Calculated properties

According to DFT (PBEsol), In<sub>2</sub>GaAs<sub>2</sub>Sb (No. 156) has a cell length a of 4.306 Å and a cell length c of 10.61 Å.